Simulation summary

Calculations on zinc on the copper site (Zn_Cu) in trigonal Cu3Sc3SiGe2 (No. 157) (1 in 9) with DFT (PBEsol) yield a mean density of states in a window of roughly ±0.4 eV centred on EF of 0.274 states/eV per atom.
With DFT (PBEsol), we obtain for platinum on the nickel site (Pt_Ni) in cubic Fe-Ni compound Fe3Ni (No. 223) (12.5% Pt) a mean density of states in a window of roughly ±0.4 eV centred on EF of 1.049 states/eV per atom, a spin polarization ratio near the Fermi energy of -39.55 %, a cell spin magnetic moment of 65.43 μB and a largest single-site spin moment (m_max) of 2.494 μB.
Calculations on cubic Ti-Pd-In compound Ti6PdIn (No. 200) with DFT-LDA yield a mean density of states in a window of roughly ±0.4 eV centred on EF of 1.331 states/eV per atom.
Calculations on a neutral missing gold atom (V_Au) (site 2 of 3) in trigonal Ni-Au-In-Sn compound Ni3Au3InSn5 (No. 156) (36-atom cell) with HSE06 hybrid DFT yield a mean density of states in a window of roughly ±0.4 eV centred on EF of 0.363 states/eV per atom.
Calculations on tetragonal Ta-Ru-Rh-Al compound TaRu2RhAl2 (No. 99) with SCAN+rVV10 yield a mean density of states in a window of roughly ±0.4 eV centred on EF of 0.531 states/eV per atom.
Calculations on Ta substituting for Sr in SrCa2Ga2 (I4/mmm) (1 in 5) with DFT (PBEsol) yield a mean density of states in a window of roughly ±0.4 eV centred on EF of 0.754 states/eV per atom.
With AM05, we obtain for tetragonal Ta-Cu-Al compound TaCu2Al (No. 99) a mean density of states in a window of roughly ±0.4 eV centred on EF of 0.382 states/eV per atom.
With DFT-LDA, we obtain for tetragonal Mg-Zr-Cu compound MgZr4Cu (No. 123) a mean density of states in a window of roughly ±0.4 eV centred on EF of 0.870 states/eV per atom.
With r2SCAN meta-GGA, we obtain for As substituting for Nb in A15 Nb3Sn (Pm-3n) (1 in 24) a mean density of states in a window of roughly ±0.4 eV centred on EF of 0.874 states/eV per atom.
With mBEEF, we obtain for fluorine on the nitrogen site (F_N) in cubic vanadium gallium nitride (V3Ga2N) (No. 213) (1 in 4) a mean density of states in a window of roughly ±0.4 eV centred on EF of 0.636 states/eV per atom.
With r2SCAN meta-GGA, we obtain for Pd7Ni5 (C2/m) a mean density of states in a window of roughly ±0.4 eV centred on EF of 0.872 states/eV per atom, a spin polarization ratio near the Fermi energy of -64.13 % and a largest single-site spin moment (m_max) of 1.075 μB.
With DFT (PBEsol), we obtain for antimony on the cobalt site (Sb_Co) in rhombohedral cobalt iridium fluoride (CoIrF6) (No. 148) (1 in 4) a mean density of states in a window of roughly ±0.4 eV centred on EF of 0.705 states/eV per atom, a spin polarization ratio near the Fermi energy of -50.50 %, a cell spin magnetic moment of 12 μB and a largest single-site spin moment (m_max) of 2.724 μB.
With DFT (PBEsol), we obtain for Ca substituting for Sr in Sr2PdCuAs2 (P-6m2) (1 in 8) (remark: doubtful) a mean density of states in a window of roughly ±0.4 eV centred on EF of 0.268 states/eV per atom.
Calculations on a neutral zinc antisite on the ruthenium site (Zn_Ru) (next to 6 Ru, 6 Ti and 2 Zn) in orthorhombic Ti-Ru-Zn compound Ti5Ru6Zn (No. 71) (24-atom cell) with OFR2 yield a mean density of states in a window of roughly ±0.4 eV centred on EF of 0.406 states/eV per atom.
Calculations on copper on the nickel site (Cu_Ni) (site 1 of 2) in rhombohedral nickel zinc oxide (Ni4ZnO8) (No. 166) (1 in 8) with r2SCAN+rVV10 (remark: not the ground state; doubtful) yield a mean density of states in a window of roughly ±0.4 eV centred on EF of 0.387 states/eV per atom, a spin polarization ratio near the Fermi energy of 33.61 %, a cell spin magnetic moment of 0.868 μB and a largest single-site spin moment (m_max) of 1.641 μB.
Calculations on monoclinic ordered CoSn0.5Ge0.5 (No. 14) with DFT (PBEsol) yield a mean density of states in a window of roughly ±0.4 eV centred on EF of 0.887 states/eV per atom.
Calculations on Fe substituting for Co (next to 9 Co and 3 Ru) in Ru2Co5Ni3 (P3m1) (6.67% Fe) with r2SCAN meta-GGA yield a mean density of states in a window of roughly ±0.4 eV centred on EF of 0.976 states/eV per atom, a spin polarization ratio near the Fermi energy of -33.70 %, a cell spin magnetic moment of 35.4 μB and a largest single-site spin moment (m_max) of 2.881 μB.
With optPBE-vdW, we obtain for niobium on the ruthenium site (Nb_Ru) in CsCl-type RuTi (6.25% Nb) a mean density of states in a window of roughly ±0.4 eV centred on EF of 0.438 states/eV per atom.
With r2SCAN-L, we obtain for hexagonal Cu-In-Sn compound Cu6InSn (No. 187) a mean density of states in a window of roughly ±0.4 eV centred on EF of 0.292 states/eV per atom.
Calculations on hexagonal titanium tantalum aluminum carbide (TiTaAlC) (No. 187) with DFT-LDA yield a mean density of states in a window of roughly ±0.4 eV centred on EF of 0.346 states/eV per atom.
With r2SCAN meta-GGA, we obtain for tetragonal Ni-In compound NiIn6 (No. 123) a mean density of states in a window of roughly ±0.4 eV centred on EF of 0.479 states/eV per atom.
Calculations on tetragonal Zr-Pd-Zn compound ZrPd4Zn5 (No. 123) with optB86b-vdW yield a mean density of states in a window of roughly ±0.4 eV centred on EF of 0.439 states/eV per atom.
Calculations on hexagonal Sc-Ru-Ga compound ScRuGa (No. 189) with HISS yield a mean density of states in a window of roughly ±0.4 eV centred on EF of 0.333 states/eV per atom.
Calculations on a neutral missing palladium atom (V_Pd) in hexagonal palladium gallium oxide (PdGaO2) (No. 194) (32-atom cell) with r2SCAN meta-GGA yield a mean density of states in a window of roughly ±0.4 eV centred on EF of 0.316 states/eV per atom.